First-principles data

(Sr, Hf)-codoped w-GaN with Sr on 4.17% and Hf on 4.17% of cation sites, 0 GPa, one Ga<sub>44</sub>Sr<sub>2</sub>Hf<sub>2</sub>N<sub>48</sub> quasirandom supercell, lowest of the unconstrained ferroelectric switching paths found, 48 formula units; r2SCAN+rVV10 (remark: not checked against measurements); switching barrier 103.2 meV per formula unit
(Zn, Ge)-codoped w-GaN with Zn on 4.17% and Ge on 4.17% of cation sites, unstressed, one Ga<sub>44</sub>Zn<sub>2</sub>Ge<sub>2</sub>N<sub>48</sub> SQS, uniform polarity inversion across the flat-layer hexagonal state; GGA-PBEsol (remark: not checked against measurements); switching barrier 457.1 meV per formula unit; energy of the reversed state relative to the start, with the dopants left in place 0.5 meV per formula unit; spontaneous polarization (half the charge switched along c) 133.9 μC/cm²
(Sr, Zr)-codoped w-GaN with Sr on 4.17% and Zr on 4.17% of cation sites, 0 GPa, one Ga<sub>44</sub>Sr<sub>2</sub>Zr<sub>2</sub>N<sub>48</sub> quasirandom supercell, lowest of the unconstrained ferroelectric switching paths found, 48 formula units; HSE06 on r2SCAN+rVV10 geometries (remark: not checked against measurements); switching barrier 95.5 meV per formula unit
polar orthorhombic (Pca21) HfO<sub>2</sub> with Gd on 6.25% of the cation sites and compensating vacancies on 1.56% of the O sites, (111) film, 0% biaxial strain, one Hf<sub>30</sub>Gd<sub>2</sub>O<sub>63</sub> SQS, lowest-barrier unconstrained switching path found, 32 f.u.; LDA (remark: not checked against measurements); switching barrier 42.8 meV per formula unit